Task: estimate the DFT-r2SCAN result for scandium tantalate in Cmc2₁, orthorhombic (+1.2% axial strain in the [100] direction).
Answer: volume 12.7 Å³/atom

Task: estimate the DFT-PBEsol result for Ta₃Cr₃C₄ in P-3m1, trigonal (under 5 GPa).
Answer: density of states within about 0.2 eV of the Fermi level 0.760 states/eV per atom, spin polarisation near the Fermi level 4.26 % and largest spin moment on one atom 0.778 μB

Task: estimate the DFT-PBE result for AlScCu₂O₄ in C2/m, monoclinic (in the Cu₂InAlO₄ lattice).
Answer: static dielectric constant 13.4

Q: What does DFT (LDA) give for Mg3ZnO4 in Pm-3m (at 5 GPa) (remark: without LO-TO splitting)?
A: The highest zone-center phonon frequency is 551 cm-1.